When a (111) film of Ti3Ga (about 9 Å thick, with Zn for the outermost Ga) is calculated with DFT-r2SCAN, the net magnetic moment μ is 0.16 Bohr magnetons per atom.
We ran PET-OMat-S (machine-learned potential) on Ir4Ag2Rh intermetallic in Cmcm and found that its formation energy is 0.24 eV atom⁻¹.
We ran DFT-r2SCAN on TaW2Mo intermetallic in P4mm and found that its lattice constant a is 3.190 Å and its lattice constant c is 6.397 Å.
When a (10-11) slab of Y4Ir2Pd intermetallic in R-3m (8.2 Å film) is calculated with r2SCAN+SOC, the work function Φ is 2.75 eV.
We ran rVV10 on W2Sn2Te3S5 in P1 (remark: doubtful: the cells may differ in a second way, such as a distortion that only some of them made, so their differences needn't come from the stated change) and found that its electronic density of states near the Fermi level (within about 0.4 eV) is 0.466 states/eV per atom, its G_Hill is 9.62 GPa and its aggregate Young's modulus Y (VRH) is 25.85 GPa.
We ran DFT-PBEsol on Ag8Cu intermetallic in P-31m and found that its formation energy is 0.04 eV atom⁻¹.
We ran HISS on a (001) slab of Ti2Fe3Pt4 intermetallic in C2/m (23.0 Å film) and found that its net magnetic moment μ is 1.10 Bohr magnetons per atom.
We ran DFT-r2SCAN on Mn3FeSi4 in R3 and found that its lattice constant a is 6.420 Å and its lattice constant c is 7.796 Å.
We ran DFT (LDA) on a Zn_Al center in aluminum tin oxide (AlSnO3) in P-31m (1 in 6) and found that its total spin moment per cell is 1 μB and its maximum local spin moment is 0.119 μB.
When the (100) surface of YSc4N5 in C2/m (13.9 Å film) is calculated with DFT-PBEsol, the conduction band minimum below the vacuum level is 3.60 eV.
We ran DFT (LDA) on rubidium iridium oxide (Rb4IrO4) in I4/m (remark: not the ground state) and found that its maximum local spin moment is 1.543 μB.
We ran DFT-r2SCAN on zinc phosphide (ZnP2) in Pna2_1 and found that its lattice constant a is 9.229 Å, its unit cell dimension b is 5.108 Å, its lattice constant c is 5.004 Å, its ρ_calc is 3.585 g/cm3, its nearest-neighbor distance averaged over all atoms is 2.234 Å and its shortest interatomic contact is 2.176 Å. As measured, ZnP2 (phase not stated) has a density of 3.51 g/cm³.
When Sn2Ge6S4Te3Se in Cm is calculated with DFT-HSE06, the theoretical band gap E_g is 0.37 eV.
We ran MACE-MPA-0 (machine-learned potential) on a neutral C interstitial in Mg4SnSb in P4/mmm (48-atom cell, from the pure elements) and found that its defect formation enthalpy ΔH_f is 1.68 eV.
We ran BLYP on the (311) surface of NbIr3 in Pm-3m (4.7 Å film) (remark: doubtful: it includes the strain energy of another functional's geometry) and found that its specific surface energy is 2.49 J/m2.
We ran BEEF-vdW on Ag2Al2SSe3 in C2 and found that its CBM effective mass is 0.17 mₑ.